Compound & Symmetry & Method & Bulk modulus [GPa] \\
\hline
tetragonal magnesium hafnium nitride (MgHf4N5) & I4/m & r2SCAN & 259 \\
hexagonal intermetallic Ag3Au3In & P63/m & r2SCAN & 117 \\
monoclinic terbium aluminum tin oxide (TbAlSn2O7) & P21/c & r²SCAN+rVV10 & 115 \\
tetragonal intermetallic YCu4Zn2 & I4/mmm & PBEsol & 118 \\